DFT results

Crystal & System & Functional & Remark & Core-level Si 2p binding-energy shift (relative to the mean line inside the 4H-SiC without the defect) [eV] \\
\hline
nitrided SiO$_2$ on the (11-20) face of 4H-SiC & Si atom (bonded to 1 H at 1.80 Å and 4 C at 1.89 to 1.93 Å; bonded to the added H; 5.3 Å into the 4H-SiC from the interface) at interstitial H (charge -1; 6.8 Å into the 4H-SiC from the interface) in a stack & r²SCAN ΔSCF on HSE06 geometries & atoms' shifts narrowly missed their lab check; one small model of the interface; the frozen core made Si's shifts 12% too large in test molecules & -0.65 \\